SCAN+rVV10 predicts that V2Se in P4/nmm has a DOS within ~0.2 eV of EF of 0.741 states/eV per atom.
HSE06 predicts that LaCu2SiAs in I4mm has a DOS within ~0.2 eV of EF of 0.184 states/eV per atom.
r2SCAN predicts that WNb2 in P-1 (on the lattice of WMo2) has a DOS within ~0.2 eV of EF of 0.797 states/eV per atom.
SCAN predicts that Mo2SiGe3 in C2 has a DOS within ~0.2 eV of EF of 0.203 states/eV per atom.